Computed values

MgSnF6 (P312) by GGA-PBEsol (remark: without LO-TO splitting) → top optical phonon 583 cm-1
Na2BaS2 (I4/mmm) by r²SCAN → volume 24.7 Å³/atom
Cs2FeGeTe4 (I-42m) by HSE → hole mass (harmonic mean over directions) 0.526 m_e, largest spin moment on one atom 3.592 μB
Hf2PdAu3 (P4mm) by r2SCAN+D3(BJ)+SOC → density of states within about 0.2 eV of the Fermi level 0.231 states/eV per atom